Calculated properties

According to LAK ΔSCF on r2SCAN geometries, an O atom (neighbours Ga at 1.85 Å (which has 4 O), Zn at 1.93 Å (4 O), In at 2.11 Å (5 O), Zn at 2.41 Å (5 O)) in InGaZnO4 (amorphous, low density, 5.53 g/cm³) (quenched, defect-free, sample ID 2) (remark: not checked against measurements; a learned potential made the glass) has a XPS chemical shift ΔEb of the O 1s level relative to its mean in the defect-free film of -0.11 eV.